According to r2SCAN+rVV10, the band of the umbrella of CH3 bonded to N (2 modes per cell) at the reacting site after the step SiMe3(NMe2) → SiMe3* + NMe2* on bare α-Al2O3(0001) (1.4 nm² cell) (remark: such values missed their lab check in r2SCAN+rVV10; the product may have lower forms) has an ω_harm (lowest mode of the band) of 1424 cm-1 and a maximum harmonic wavenumber among the band's modes of 1455 cm-1.
According to r2SCAN-D4//ωB97X-D3(BJ), the gas-phase protolysis Ni(tmeda)Cl2 + HI → Ni(tmeda)ClI + HCl (tmeda: tetramethylethylenediamine) (remark: the same calculation in ωB97M-V missed its lab check on transition metals' reaction enthalpies) has a reaction enthalpy ΔH_r (298 K) of -15.1 kJ/mol.
According to HISS, Ge substituting for N in beta-Si3N4 (No. 176) (3-coordinate N site, mean N–Si bond length 1.73 Å, spin-only moments 0 μB (charge +1) and 1 μB (charge 0)) (remark: one charge is never the lowest (negative U); such values missed their lab check) has a vertical optical emission energy, conduction band to defect, charge +1 before capture of 1.11 eV, a Franck-Condon photoionization energy for electron release from charge 0 of 3.73 eV, a vertical emission energy for recombination of a valence band hole with the defect in charge state 0 of 2.89 eV and a Franck-Condon photoionization energy for hole release from charge +1 of 5.52 eV.
According to r2SCAN meta-GGA, shear displacement of 1/3[1-100] across the (0001) slip plane in GaN (No. 186) (cut through the narrowly spaced double layer, i.e. the glide set) has a slip vector magnitude of 1.838 Å.
According to r2SCAN-D4/SMD//B3LYP-D4 with 12 explicit outer waters, the aqueous equilibrium [LaF(H2O)8]²⁺ + F⁻ ⇌ [LaF2(H2O)6]⁺ + 2 H2O (remark: the same calculation in ωB97M-V/SMD missed its lab check; the method's mean absolute error on like measurements is 1.9 log units) has a lg K for complex formation at 25 °C of 0.7.
At the ωB97M-V//ωB97X-D3(BJ) level, the gas-phase dissociation InMeCl2⁻ → InMeCl + Cl⁻ (remark: not checked against measurements) shows a D(0 K) of 1.99 eV.
According to ωB97M-V//ωB97X-D3(BJ), gaseous Mo(NH2)3 (name: triamidomolybdenum) has an E(cation//cation) − E(cation//neutral) of -1.39 eV.
At the PW6B95-D3(BJ)//ωB97X-D3(BJ) level, an intermediate complex in the gas-phase insertion reaction of Ti(CH3)Cl3 with SiH2 forming Ti(SiH2Cl)(CH3)Cl2 (S = 0, new bonds formed and old bonds not yet broken) (remark: not checked against measurements) shows an enthalpy minus the summed enthalpies of the isolated reactants, all at 298 K of -142.5 kJ/mol.
According to CCSD(T)//ωB97X-D3(BJ), neutral loss of NH2 on electron ionization of gaseous NiCl(NH2) (products: NiCl⁺ + NH2 + 2 e⁻) (remark: not checked against measurements) has a thermodynamic energy threshold E_thr at 0 K of 12.46 eV.
According to DFT (PBEsol), Hf0.5Zr0.5O2:Ga (Pca2₁, 6.25% cation-site substitution, 1.56% of O sites vacant for charge balance) (uniform switching with polar-spacer interchange, (111) film, ε_biax = +1%, one quasirandom Hf15Zr15Ga2O63 cell) (remark: the same calculation in r2SCAN+rVV10 missed its lab check; real films switch at far lower fields) has an intrinsic coercive field for forward switching, from the steepest slope of the energy path of 9.0 MV/cm and an intrinsic coercive field from the maximum slope of the switching path, backward of 6.5 MV/cm.
According to r2SCAN meta-GGA, an ordered substitutional alloy with Y occupying 1/4 of the Al sites in AlN (No. 186) (wurtzite phase, neutral Al3YN4 cell with P3m1 symmetry, Y ordered in complete (0001) layers, under uniaxial tensile stress along [0001]) has a transverse strain along [2-1-10] at 15% tensile strain of -1.9 %, a transverse strain along [2-1-10] at 16.2% tensile strain of -1.9 % and a transverse strain along [2-1-10] at 17.5% tensile strain of -1.6 %.
At the HSE06 on r2SCAN geometries level, an O atom (bonded to 1 In and 2 Ga; to 2 Ga without the defect; 2.81 Å from the defect) at an O vacancy (charge 0; the missing O was bonded to 2 In and 2 Ga; nearest metals Ga at 1.5 Å, In at 1.9 Å, In at 2.3 Å, Ga at 2.5 Å and Ga at 3.4 Å) in amorphous indium-gallium oxide (1:2 In:Ga) (remark: such values missed their lab check; a learned potential made the glass) shows a ¹⁷O quadrupole coupling constant (C_Q) of -4.61 MHz.
According to DFT-LDA, gadolinium- and gallium-doped Pca2_1 Hf0.5Zr0.5O2 with the two dopants on 6.25% and 6.25% of the cation sites respectively and 3.12% of the O sites vacant for charge compensation (cell and ions relaxed to zero stress, single Hf14Zr14Gd2Ga2O62 SQS cell) (remark: not checked against measurements) has an arithmetic mean of the Voigt and Reuss bulk moduli of 222 GPa and a Hill shear modulus, G_H of 94 GPa.
According to ωB97M-V//r2SCAN+rVV10, the reaction O-H* + IMe → O* and (IMe·H)* (IMe = 1,3-dimethylimidazol-2-ylidene) on amorphous HfO2 with 6.7 OH per 100 Å² of surface (in-plane cell area 1.19 nm²) (remark: not checked against measurements; one patch of a glass that a learned potential made) has a ΔE_rxn (separated reactants → adsorbed products, surface annealed) of -1.41 eV.
At the HSE06 on r2SCAN geometries level, an O atom (bonded to 2 In, 1 Ga and 1 Zn at 1.91 to 2.17 Å) in amorphous mixed oxide of indium, gallium and zinc in the atomic proportions 2:2:1 (pristine, quenched model 7) (remark: such values missed their lab check; a learned potential made the glass) shows a ¹⁷O quadrupole coupling constant (C_Q) of 1.35 MHz.
At the r2SCAN with semicore states level, a Zn atom (bonded to 4 O at 1.92 to 2.14 Å) in low-density a-InGaZnO4 (ρ = 5.24 g/cm³) (pristine, quenched model 2) (remark: such values missed their lab check; a learned potential made the glass; the sign means little, as η is near 1) shows a ⁶⁷Zn NMR quadrupolar coupling parameter C_Q of -25.1 MHz.
At the ωB97X-D3(BJ) level, gaseous La(iPrCp)3⁺ (doublet, rearranged, cation of: tris(isopropylcyclopentadienyl)lanthanum) shows a La Hirshfeld charge of 0.53 e and a La Hirshfeld spin population of 0.01.
According to ωB97X-D3(BJ), gaseous Mo(NtBu)2⁻ (quartet, anion of: bis(tert-butylimido)molybdenum) has a Mo–N distance (center to ligand) of 1.800 Å and a N–Mo–N angle of 141 degrees.
At the DD-RSH-CAM level, Ta substituting for Zn in ZnTe (remark: spin-orbit coupling matters here, and is left out; less sure for a partly filled d or f shell) shows a (+2/+1) CTL above the VBM of 0.30 eV, a (+2/+1) CTL below the CBM of 2.51 eV, a (+1/0) CTL above the VBM of 1.82 eV, a (+1/0) CTL below the CBM of 0.99 eV, a (0/−1) CTL above the VBM of 2.27 eV and a (0/−1) CTL below the CBM of 0.54 eV.
According to r2SCAN meta-GGA, wurtzite AlN alloyed with Y at 16.7% of the cation sites (biaxially strained (-2%) (0001) film, single Al40Y8N48 SQS, coherent polarization reversal through the layered hexagonal phase) (remark: the same calculation in r2SCAN+rVV10 missed its lab check; real films switch at far lower fields) has an intrinsic coercive field for forward switching, from the steepest slope of the energy path of 43.9 MV/cm and an intrinsic coercive field from the maximum slope of the switching path, backward of 43.2 MV/cm.
According to HSE06+rVV10 on r2SCAN+rVV10 geometries, single Ta adatom on a free-standing pristine 1T-HfS2 monolayer (remark: the same calculation in r2SCAN+rVV10 missed its lab check; may not be converged) has an E_ads at the most favorable site, referenced to the isolated atom, positive for binding of 5.09 eV and a saddle-point energy for passing through, measured from the free-atom limit of -2.24 eV.
According to BEEF-vdW on rescaled rev-vdW-DF2 geometries, S in place of one Pt atom 1.0 Å below the Si-terminated PtSi(011) surface (axes b < a < c, S relaxes off the site) (remark: the same calculation in rev-vdW-DF2 missed its lab check on pure metals) has an incorporation energy of S in place of Pt (vs. gaseous H2S less H2 for S, crystalline Pt for the removed atom) of 0.36 eV and a segregation energy E_seg with respect to the same type of site at a depth of 4.0 Å (negative if this site is favoured) of -2.60 eV.
At the r2SCAN+rVV10 level, HfO2:Dy (Pca2₁, 12.5% cation-site substitution, 3.12% of O sites vacant for charge balance) (cell and ions relaxed to zero stress, single Hf28Dy4O62 SQS cell) shows a volume per cation site of 33.92 Å^3 and an average anion off-centering along the polar direction, relative to the fluorite sites of 0.243 Å.
At the LAK on r2SCAN geometries level, an O atom (bonded to 3 In at 2.02 to 2.14 Å) in amorphous indium-gallium oxide (2:1 In:Ga) (pristine, quenched model 2) (remark: such values missed their lab check; a learned potential made the glass) shows a ¹⁷O quadrupole coupling constant (C_Q) of 5.79 MHz.